Calculated properties

1. dissociation of MoO(acac)* into Mo(acac)* and O* on Mo(321), acac: acetylacetonate: rev-vdW-DF2 (remark: this method puts whole depositions too far uphill) reaction energy E_rxn, non-interacting separate adsorbates 0.38 eV
2. the aqueous equilibrium [Al(H2O)6]³⁺ + C4H4O6²⁻ ⇌ [Al(C4H4O6)(H2O)4]⁺ + 2 H2O, ligand, in any protonation state: L-tartrate: PBE0-D3(BJ)/SMD//B3LYP-D4 with no outer waters (remark: the same calculation in ωB97M-V/SMD missed its lab check; the method's mean absolute error on like measurements is 8.8 log units) log K for binding at 25 °C 20.3
3. non-crystalline Al₂O₃ with 7.2 surface OH groups per square nanometer, reaction phenol → OPh* + H* (by O-H scission), 1.11 nm² periodic slab, gas held at 10 Pa: transition-state theory on optB88-vdW//r2SCAN+rVV10 (remark: r2SCAN+rVV10 missed its lab check on sticking probabilities; a lower path may exist; includes a surface proton's move; one patch of a glass that a learned potential made; the slab has a lower form; with estimated vibrations) log10 of the rate constant from the adsorbed state in s⁻¹ at 250 °C 5.6
4. rutile-structured TiO₂ with 2 aluminum substituted for titanium and 1 missing oxygen atom per 8 formula units, lowest arrangement found, (110) film strained 50% of the way to the lattice of SnO2, space group P1, the ideal rutile cell's axes a ≤ b: PBEsol on r2SCAN+rVV10 geometries (remark: not checked against measurements) average Born effective charge of O along the a axis -2.56 e, average O Born charge Z* parallel to b -2.59 e, average dynamical effective charge of oxygen in the c direction -2.80 e
5. Ge interstitial in carbon-doped oxide (SiCOH) with CH3:Si = 2:3, charge state 0, averaged over the lowest-energy site in each cell: DFT-r2SCAN (remark: this method missed its lab check; the glass is a bond-switching model) distance between Ge and the closest atom 1.56 Å
6. CpH adsorbed on Al-terminated Al3Ti(110): detailed balance with unit sticking on r2SCAN+rVV10//rev-vdW-DF2 (remark: the same calculation in rev-vdW-DF2 missed its lab check on binding energies) desorption rate constant at 200 °C, log10(k/s⁻¹) 8.7, desorption rate constant at 300 °C, log10(k/s⁻¹) 10.2, desorption rate constant at 400 °C, log10(k/s⁻¹) 11.1
7. a 4-layer stack of BN in Ab Ca Ab Ba stacking, sites lettered from the bottom, anions in capitals: rev-vdW-DF2 with spin-orbit coupling (remark: not checked against measurements) valence band edge Ev relative to the upper vacuum level (at fractional position 0.98 along the line from Γ to K) -5.947 eV, fraction of the VBM probability density in layer 1 from the bottom 5 %, fraction of the VBM probability density in layer 2 from the bottom 93 %, fraction of the VBM probability density in layer 3 from the bottom 2 %, fraction of the VBM probability density in layer 4 from the bottom 0.00 %, M-valley conduction band edge Ec relative to the vacuum level on the upper side -1.722 eV
8. interstitial-type O defect near the boundary of non-crystalline HfO₂ on non-crystalline In₃GaZn₂O₈, 5.9 Å into the amorphous HfO2 from interface 1, bonded to 2 Hf + 1 O at charge +2, bonded to 3 Hf at charge -2, Fermi level at the VBM of amorphous In3GaZn2O8, against O2 molecules: DFT-HSE06 (remark: one site in one model; not checked against measurements) E^f (q = +1) 2.15 eV, E^f (q = 0) 0.68 eV, E^f (q = -1) 2.44 eV